At the PBE0 level, Ba2LaRuO6 (No. 148) (+3% uniaxial strain along [0001]) shows a net magnetic moment of 0.30 μB/atom. According to PBEsol+SOC, Mo3Mn5 (No. 123) (remark: doubtful) has a net magnetic moment of 0.64 μB/atom. At the BEEF-vdW level, Fe3Si4 (No. 12) (spins alternating (010) planes) shows a net magnetic moment of 0.00 μB/atom. According to GGA-PBEsol, NaMnBi (No. 129) has a net magnetic moment of 0.00 μB/atom. According to GGA-PBEsol, Ca2Co3Cd (No. 166) has a net magnetic moment of 0.55 μB/atom. At the WC level, Ba3SrFe2Se9 (No. 156) (at 3 GPa) (remark: not the ground state) shows a net magnetic moment of 0.01 μB/atom. At the r2SCAN+rVV10 level, BaNi3Si (No. 129) (on the lattice of BaAu3Si) shows a net magnetic moment of 0.41 μB/atom. At the GGA-PBEsol level, RuIrCo (No. 156) (at 12 GPa) shows a net magnetic moment of 0.45 μB/atom. According to GGA-PBEsol, FeSi-type chromium monogermanide (+1.5% uniaxial strain along [111]) has a net magnetic moment of 0.38 μB/atom. According to N12, Ti2MnAu2CoAl2 (P-4m2) has a net magnetic moment of 0.07 μB/atom. At the rev-vdW-DF2 level, SnV2S5Te (No. 156) (+1.5% biaxial strain in the (0001) plane, other dimensions held) shows a net magnetic moment of 0.15 μB/atom. At the r²SCAN level, Fe6AlGaSi4 (No. 191) shows a net magnetic moment of 0.81 μB/atom. According to HSE12s, Pt3Mn4 (No. 146) (remark: not the ground state) has a net magnetic moment of 2.68 μB/atom. According to WC, Hf2ZrVO8 (No. 111) has a net magnetic moment of 0.08 μB/atom. At the LAK level, HfFe4Co (F-43m) shows a net magnetic moment of 1.86 μB/atom. At the HLE17 level, CsCuIrCl6 (No. 149) shows a net magnetic moment of 0.11 μB/atom.